First-principles data

We ran PET-OMat-S (machine-learned potential) on IrRhCu2 (space group P3m1, no. 156) and found that its incompressibility is 201 GPa. When calcium magnesium nitride (space group P-3m1, no. 164) (-0.8% (0001) biaxial strain) is calculated with PBEsol, the incompressibility is 112 GPa.